Calculated properties

Within vdW-DF2, Y3Fe2B2N3 (space group I4/mmm) is found to have a magnetic moment per atom of 0.22 μ_B/atom.
Within PBEsol, a V_{La}^{0} center (next to 3 S and 3 Te) in La8AsTe4S3 (space group R-3m, #166) (simulation box of 32 atoms) is found to have a DOS near EF (about ±0.4 eV) of 0.471 states/eV per atom.
Within rev-vdW-DF2, a V_{Te}^{0} center (next to 3 Zr) in ZrTiSe2Te2 (space group P3m1, #156) (simulation box of 24 atoms) is found to have a DOS near EF (about ±0.4 eV) of 0.571 states/eV per atom.
Within r²SCAN, Ga3AlP3As (space group Pmm2) is found to have a calculated largest Eg near the Fermi energy of 1.757 eV and a calculated E_LUMO − E_HOMO of 1.757 eV.
Within r²SCAN+SOC, a Sc_{Ag}^{0} center in ScAgZn2 (space group Fm-3m, #225) (simulation box of 32 atoms) is found to have a DOS near EF (about ±0.4 eV) of 0.402 states/eV per atom.
Within r²SCAN, GeSi7C7Sn (space group P3m1, #156) is found to have a unit cell dimension a of 3.200 Å and a lattice parameter c of 21.69 Å.
The (11-20) surface of Co3PdNi2 (space group P-6m2) (5.1 Å film) was studied in HSE06, where its calculated band gap Eg equals 0.00 eV.
A V_{Hf}^{0} center (5-fold site) in Hf2BN (space group Cmcm, #63) (relative to the pure elements, supercell of 32 atoms) was studied in HSE06 (remark: doubtful: it includes the strain energy of another functional's geometry), where its E_form equals 2.34 eV.
An In_{i}^{0} center in SrInBi2 (space group P4/mmm, #123) (simulation box of 32 atoms) was studied in GAM, where its DOS near EF (about ±0.4 eV) equals 0.485 states/eV per atom.
A neutral C interstitial in YGa6Al (space group P4/mmm) (64-atom cell, from the pure elements) was studied in LDA (remark: doubtful: it includes the strain energy of another functional's geometry), where its E_form equals 1.73 eV.
The (001) facet of FeB-type ZrGe (13.4 Å slab) was studied in HSE06 (remark: doubtful: it includes the strain energy of another functional's geometry), where its surface formation energy equals 1.49 J m⁻².
Within HSE06, SrSc4Ni5 (space group P4/mmm, #123) is found to have a calculated band gap Eg of 0.00 eV.
Within HISS, the (110) surface of Sr2MgBi2 (space group Cmc21) (18.8 Å film) is found to have a calculated band gap Eg of 1.01 eV.
A C_{i}^{0} center in TiCuAl6 (space group Cmmm, #65) (simulation box of 32 atoms) was studied in r²SCAN+rVV10, where its DOS near EF (about ±0.4 eV) equals 0.377 states/eV per atom.
Within PBEsol, the (001) surface of RbHgSbSe3 (space group P21/c) (12.6 Å film) is found to have an electron affinity χ of 2.97 eV.
Zr3Zn3N (space group Fd-3m, #227) was studied in SOGGA, where its DOS near EF (about ±0.4 eV) equals 0.635 states/eV per atom.
Within r²SCAN, Heusler ScPd2Al is found to have a DOS near EF (about ±0.4 eV) of 0.479 states/eV per atom.
Within r²SCAN+SOC, Ti2Pt3Zn2 (space group R-3m, #166) is found to have a mean atomic volume of 16.1 Å³ per atom.
A S_{Se} center (site 2 of 2) in Sc4BiAsSe2 (space group P2/m, #10) (1 in every 8 substituted) was studied in HSE06, where its ΔE_sub equals -0.56 eV.
Within HSE06, an Au_{W} center in hexagonal WC (space group P-6m2, #187) (1 in every 18 substituted) is found to have a DOS near EF (about ±0.4 eV) of 0.150 states/eV per atom.
The (10-11) facet of Pt2Ag (space group P-3m1, #164) (13.6 Å slab) was studied in r²SCAN, where its DOS near EF (about ±0.2 eV) equals 0.948 states/eV per atom.
A thin (001)-oriented layer of MoCo2 (thickness ≈ 8 Å, indexed as {0001} in the underlying hexagonal cell) was studied in PBEsol, where its magnetic moment per atom equals 0.25 μ_B/atom.
HMnOCl (space group Cmc21, #36) was studied in r²SCAN, where its maximum site-projected spin moment equals 4.383 μB.
Within r²SCAN+D3(BJ), a neutral C vacancy in Sc4GeCBi (space group P21/m) (28-atom cell) is found to have a DOS near EF (about ±0.4 eV) of 0.697 states/eV per atom.